Simulation summary

Crystal	Space group	Case	Functional	Remark	Result
diamond-cubic Ge	Fd3̄m, cubic	substitutional Fe dopant (Fe_Ge), net spin 2 μB at charge 0 and 3 μB at charge -1, in a metastable form at charge -1	DFT (r2SCAN)	the spin is unsure; may be a broken-symmetry spin state; a lower electronic state was found; depends on the cell's size; the carrier changes its orbital on the way; such barriers missed their lab check, and real ones can be far lower	Marcus electron-capture barrier, q = 0 0.32 eV; non-radiative hole-capture barrier by Marcus theory, starting from charge state -1 0.05 eV
diamond cubic Si	Fd-3m	C on Si's site next to Zn on Si's site, net spin 2 μB at charge 0 and 1 μB at charge -1	hybrid DFT (HSE06)	the spin is unsure; such barriers missed their lab check, and real ones can be far lower	Marcus electron-capture barrier, q = 0 0.67 eV; non-radiative hole-capture barrier by Marcus theory, starting from charge state -1 0.06 eV
baddeleyite-type HfO₂	-	P on the Hf site (P_Hf), net spin 0 μB at charge +1 and 1 μB at charge 0, in a metastable form at charge +1	DFT (r2SCAN)	one charge is never the lowest (negative U); the carrier changes its orbital on the way; one vibration describes it poorly; the host also self-traps holes; from an extrapolated curve; such barriers missed their lab check, and real ones can be far lower	non-radiative hole-capture barrier by Marcus theory, starting from charge state 0 0.02 eV
quartz (SiO₂)	P3₂21, trigonal	Cr on the Si site (Cr_Si), net spin 2 μB at charge 0 and 3 μB at charge -1	HISS	such barriers missed their lab check, and real ones can be far lower	Marcus electron-capture barrier, q = 0 0.73 eV; height of the crossing point above the initial-state minimum in the configuration coordinate diagram, hole capture at q = -1 2.07 eV; non-radiative hole-capture barrier by Marcus theory, starting from charge state -1 1.54 eV
β-Si₃N₄	P6₃/m, hexagonal	C in an interstitial position (Cᵢ), net spin 1 μB at charge -1 and 0 μB at charge -2, in a metastable form at charge -1	DD-r2SCAN	such barriers missed their lab check, and real ones can be far lower	non-radiative hole-capture barrier by Marcus theory, starting from charge state -2 0.85 eV
InGaZnO₄	P2/m, monoclinic	Li on the Zn site (Li_Zn), with its cations ordered, net spin 1 μB at charge 0 and 0 μB at charge -1	DD-r2SCAN	from an extrapolated curve; such barriers missed their lab check, and real ones can be far lower	Marcus electron-capture barrier, q = 0 0.30 eV; height of the crossing point above the initial-state minimum in the configuration coordinate diagram, hole capture at q = -1 0.00 eV; non-radiative hole-capture barrier by Marcus theory, starting from charge state -1 0.00 eV
4H-SiC	P63mc	Cd on Si's site, on the hexagonal site of Si, net spin 2 μB at charge 0 and 1 μB at charge -1	hybrid DFT (HSE06)	the carrier changes its orbital on the way; such barriers missed their lab check, and real ones can be far lower	non-radiative hole-capture barrier by Marcus theory, starting from charge state -1 0.33 eV
monoclinic ZrO₂	P2₁/c, monoclinic	S on the O site (S_O), on the O site with 3 Zr neighbours at a mean 2.09 Å, net spin 0 μB at charge +6 and 1 μB at charge +5, in a metastable form at charge +5	DFT (r2SCAN)	it has rearranged away from the named sites; one charge is never the lowest (negative U); an unsure charge correction; the host also self-traps holes; from an extrapolated curve; such barriers missed their lab check, and real ones can be far lower	non-radiative hole-capture barrier by Marcus theory, starting from charge state +5 2.07 eV
MgO	Fm-3m	P on O's site, net spin 0 μB at charge +5 and 1 μB at charge +4	hybrid DFT (HSE06)	it has rearranged away from the named sites; one charge is never the lowest (negative U); an unsure charge correction; the carrier changes its orbital on the way; one vibration describes it poorly; such barriers missed their lab check, and real ones can be far lower	Marcus electron-capture barrier, q = +5 0.30 eV; height of the crossing point above the initial-state minimum in the configuration coordinate diagram, hole capture at q = +4 0.27 eV; non-radiative hole-capture barrier by Marcus theory, starting from charge state +4 0.03 eV
wurtzite GaN	P6₃mc, hexagonal	Ge on the N site (Ge_N), net spin 2 μB at charge +1 and 1 μB at charge 0	DFT (r2SCAN)	such barriers missed their lab check, and real ones can be far lower	Marcus electron-capture barrier, q = +1 0.59 eV; non-radiative hole-capture barrier by Marcus theory, starting from charge state 0 0.06 eV
ordered Hf₀.₅Zr₀.₅O₂	Pc, monoclinic	Co on the Hf site (Co_Hf), net spin 4 μB at charge -1 and 3 μB at charge -2	DD-r2SCAN	a real capture probably passes through an excited state; such barriers missed their lab check, and real ones can be far lower	Marcus electron-capture barrier, q = -1 1.89 eV
zinc-blende SiGe	F-43m	Hg on Si's site, an ordered alloy, net spin 2 μB at charge 0 and 1 μB at charge -1	HISS	the spin is unsure; the carrier changes its orbital on the way; such barriers missed their lab check, and real ones can be far lower	Marcus electron-capture barrier, q = 0 1.02 eV; non-radiative hole-capture barrier by Marcus theory, starting from charge state -1 0.16 eV